Within r2SCAN+rVV10 fit to orders, mean field, PtCo2S3 in P-4m2, tetragonal is found to have a mean-field Néel temperature T_N from energy mapping of 584 K. LiGeTaO5 in C2/c was studied in HSE06, where its theoretical minimum direct band gap equals 5.50 eV.